Q: What does HSE06 at r2SCAN's lattice give for P on Te's site next to P on Te's site in zinc-blende CdTe (space group F-43m) (charge +2, C1 symmetry, local vibrational mode: the highest of 7 found about its light atoms, shared by the defect's P and P)?
A: The harmonic vibrational frequency (64-site supercell, single k-point) is 438 cm⁻¹.